Simulation summary

Formula, System, Theory, Remark, ¹⁷O quadrupolar coupling constant C_Q [MHz]
low-density amorphous InGaZnO4 (5.24 g/cm³), "O atom (bonded to 1 In and 2 Ga; 3.51 Å from the defect) at interstitial H (charge -1; as a hydroxyl; nearest metals Ga at 2.4 Å, Zn at 2.5 Å, Ga at 3.1 Å, Ga at 3.6 Å and Zn at 3.6 Å)", HSE06 on r²SCAN geometries, "such values missed their lab check; a learned potential made the glass; it may ionize in a larger cell; metals trap two of the electrons, and in HSE06 such forms are almost never as stable as charge +1; includes a lasting rearrangement of the glass", 4.92